hybrid DFT (HSE06) gives MgMnF₄(010) surface (C2/c, #15) (10.8 Å thick) a largest spin moment on one atom of 4.451 μB.